Simulation summary

PBE run on monoclinic Pt1 Si4 Ta2 W1 (space group Pm), ε_[010] = -0.75%, uniaxial finished: density of states N(E) averaged over approximately E_F ± 0.2 eV = 0.580 states/eV per atom, strain energy per atom = 0.114 meV atom⁻¹, uniaxial stress σ (positive in tension) = -0.502 GPa
r2SCAN run on tetragonal B1 Hf1 Ir6 Zr1 (space group P4mm) finished: density of states N(E) averaged over approximately E_F ± 0.2 eV = 0.361 states/eV per atom